Calculated properties

ordered In0.75Ga0.25P0.75As0.25 (space group Pm) / DFT-HSE06 / cell volume per atom 24.9 Å3/atom
ordered Zr0.5Ti0.5 (space group P-6m2), 3/3 superlattice / optPBE-vdW / cell volume per atom 20.4 Å3/atom